Simulation summary

In2TeSe (space group Ima2) was studied in DFT (r2SCAN), where its mean separation ⟨d⟩ between selenium and its 2 closest neighbors equals 2.625 Å.
Within r2SCAN+D3(BJ), ZrTe (space group P4/nmm) is found to have a calculated E_gap of 0.00 eV.
In4BiSb3 (space group I4mm) was studied in DFT (LDA), where its volume per atom equals 27.8 Å³/atom.
MgCd3Te2S2 (space group Fmm2) was studied in PET-MAD-S 1.6 (machine-learned potential), where its volume per atom equals 29.4 Å³/atom.
Within DFT-PBEsol, Na2LiN9 (space group C2/m) is found to have a reciprocal of the direction-averaged inverse hole effective mass of 2.234 mₑ, a highest phonon frequency at q = 0 for the cell used in the calculation of 2183 cm⁻¹ and an enthalpy of mixing ΔH_mix from the C2/m end members LiN3 and NaN3 of 7.727 meV per atom.
Within rMS-RPBEl, WC-type ZrS (space group P-6m2) (+1% biaxial strain parallel to (10-10)) is found to have a calculated E_gap of 0.00 eV. In experiments on unstrained ZrS (NaCl type, Fm-3m), the band gap is 0 eV (a metal, no gap).
Within r2SCAN+rVV10, B2 RhAl (space group Pm-3m) (under biaxial strain of -3% in the (110) plane, other dimensions fixed) is found to have a density of states N(E) averaged over approximately E_F ± 0.2 eV of 0.230 states/eV per atom, an average band velocity magnitude at E_F of 6.245 10⁵ m/s, an E(ε) − E(0) of 43.07 meV per atom and an avg. in-plane stress (+ = tension) of -18.71 GPa.
Within DFT (LDA), Sc2Ag3 (space group I4/mmm) is found to have a volume per atom of 17.7 Å³/atom.
SrHgF4 (space group P4/nmm) (superlattice period 2 + 2) was studied in DFT-PBEsol, where its incompressibility equals 86 GPa.
Within DFT (r2SCAN), Cs2WO4 (space group I-42m) is found to have a volume per atom of 33.0 Å³/atom.
Within DFT (r2SCAN), PbCdSn2Se4 (space group Pmmm) is found to have a lowest ω_opt(Γ) (< 0 if imaginary) of -50.22 cm⁻¹.
Cs3Li3P2 (space group R-3m) was studied in DFT (LDA), where its incompressibility equals 20 GPa.